[r2SCAN meta-GGA] BaMnS3 (C2/c): C11 = 83.6 GPa, C12 = 30.2 GPa, C13 = 23.2 GPa, C22 = 87.1 GPa, C23 = 23.2 GPa, C33 = 113 GPa